thermal ALD of HfSi on Si-terminated HfSi(210) (axes b < c < a) from Hf(CH3)2Cp2, then SiH4, then H2, doses: 10 Pa for 2 s then 100 Pa for 10 s then 100 Pa for 10 s, with 5 s purges by a mean-field microkinetic model on r²SCAN+rVV10//rev-vdW-DF2 (worse than guessing on published processes) (remark: this model missed its lab check; the model has no sink for the precursor's carbon, so any that stays limits growth; no growth of HfSi, with solid SiC favoured; that may be false, as this functional puts deposition too far uphill) -> net GPC (Hf, 100 °C) 0.00 atoms/nm², net GPC (Si, 100 °C) 0.00 atoms/nm², net GPC (Hf, 200 °C) 0.00 atoms/nm², net GPC (Si, 200 °C) 0.00 atoms/nm², net GPC (Hf, 300 °C) 0.00 atoms/nm², net GPC (Si, 300 °C) 0.00 atoms/nm²